[PBEsol] AuBiS2 (R-3m, rhombohedral), biaxially strained by -0.75% in the (0001) plane: lowest q = 0 optical phonon frequency ν_opt (minus sign if imaginary) = 42.96 1/cm, average high-frequency dielectric constant = 10.02, orientationally averaged refractive index in the long-wavelength limit = 3.165